Computed values

amorphous SiO2 surface model (OH coverage = 4.1 nm⁻²), band of the Si-O stretch of OH bonded to Si (mixed with the bend of OH bonded to Si; motion of the slab's own bonds; the highest in wavenumber of 3 such; one mode per cell) at the reacting site after the step O-H* + SiMe3Cl → O-SiMe3* + HCl, 1.5 nm² cell by rev-vdW-DF2 (remark: not checked against measurements; one small patch, and a learned potential made the glass; the product may have lower forms) => infrared intensity I_⊥ (per cell, field perpendicular to the surface plane) 0.8 km/mol